| Crystal | Symmetry | System | Method | Result |
|---|---|---|---|---|
| monoclinic In₃Se₂S₂ | No. 12 | (010)-oriented surface, 7.7 Å slab | r2SCAN+D3(BJ)-ATM | specific surface energy 0.38 J/m^2 |
| tetragonal SrHfIr₂Al | No. 119 | neutral iridium vacancy, periodic cell with 25 atoms | GAM | average DOS within approximately ±0.4 eV of the Fermi level 0.573 states/eV per atom |